{"compound": "an O vacancy with added 2 F near the interface of amorphous Al2O3 on amorphous InGaZn4O7", "system": "0.1 Å into the amorphous Al2O3 from interface 1", "method": "HSE", "remark": "one site in one model; a nearby site is lower; a lower state of another sort isn't counted; a lower structure may be missing; not checked against measurements", "binding energy, positive = bound, referenced to 2 separate F interstitial atoms 3.7 Å into the amorphous Al2O3, at E_F = E_V(a-InGaZn4O7) [eV]": 2.07, "binding energy relative to 2 separated F interstitials 3.7 Å deep in amorphous Al2O3 (positive for binding), with the Fermi level at the a-InGaZn4O7 midgap [eV]": 3.21, "E_bind (>0 if bound) with respect to 2 separate F_i at 3.7 Å inside a-Al2O3, E_F at the a-InGaZn4O7 conduction-band minimum [eV]": 3.21}